Calculated properties

| Compound | Functional | Dopant-induced volume change [Å3] | E_res after dopant removal [eV] | Magnitude of the irreversible volume change left after dopant removal [Å3] |
|---|---|---|---|---|
| Ga substituting for Si in plane 3 (site 2, 4 Si neighbors) at the a-Ti0.50Si0.50/Si interface, sample 22 | r²SCAN | 1.49 | 0.00075 | 0.054 |
| As substituting for Si in atomic layer 1 of the interface between amorphous Ti0.50Si0.50 and Si (site 3, coordinated by 4 Ti and 2 Si, sample 7) | r²SCAN | 3.12 | 0.00043 | 0.045 |
| P-on-Ge defect in atomic layer 4 (site 3, next to 1 Ge and 3 Si atoms) of the Si0.5Ge0.5/amorphous Ti0.50(Si,Ge)0.50 junction, sample 6 | r²SCAN | -3.02 | 0.0016 | 0.23 |